{"compound": "monoclinic ZrTeSe4", "space_group": "C2/m", "method": "PET-MAD-S 1.6+D3(BJ) (machine-learned potential)", "G_H [GPa]": 18.05, "Hill-averaged Young's modulus [GPa]": 44.91, "ν_H": 0.244}
{"compound": "orthorhombic Pb2SnHf3O9", "space_group": "Cmmm", "method": "DFT (PBEsol)", "remark": "doubtful: two programs disagree under PBEsol", "median photon energy of the optical transitions [eV]": 5.670}